Calculated properties

S substituting for Al at the Σ5 (310)[001] symmetric tilt grain boundary in RuAl with the CsCl structure (replacing aluminum 2.0 Å from the grain-boundary plane, one solute atom for every 0.84 nm²) was studied in r2SCAN meta-GGA (remark: not checked against measurements), where its segregation energy from a substitutional site in bulk RuAl (negative if bound) equals -0.50 eV.